F in a subsurface interstitial site below the Si-terminated (021) surface of C49-TiSi2, axes a < c < b, the most weakly bound atom of an adsorbed layer of 4.9 F atoms/nm² (4 per cell), with the others left on the surface, most stable site up to 2.37 Å deep
functional: RPBE on rescaled rev-vdW-DF2 geometries
remark: the same calculation in rev-vdW-DF2 missed its lab check on pure metals; the real surface would probably be partly covered by its own adatoms; metastable, as a structure with a displaced host atom lies over 1 eV lower
energy relative to the F adatom: 4.07 eV

interstitial F atom in the subsurface layers of the Co/Si-terminated CoSi2(110) slab, 8 F adatoms per cell (9.9 nm⁻²), the most weakly bound one moved to its preferred subsurface site no deeper than 2.15 Å while the rest remain adsorbed
functional: r2SCAN+rVV10 on rescaled rev-vdW-DF2 geometries
remark: the same calculation in rev-vdW-DF2 missed its lab check on pure metals; the layer reconstructs the surface, and other reconstructions may be lower; reference state: metastable, as a structure with a displaced host atom lies lower
energy relative to the F adatom: 3.28 eV